{"formula": "clean Cu(111) surface", "case": "surface Cu atom (bonded to 9 Cu, and to Nb of the adsorbate; level with the adsorbate-free surface's top heavy atom) beside intact adsorbed NbF5, at a coverage of 1.14/nm²", "xc": "r²SCAN on r²SCAN+rVV10 geometries", "Cu Bader charge (ground state) [e]": -0.12, "Bader charge of Cu with the core hole (hole charge included) [e]": 0.34}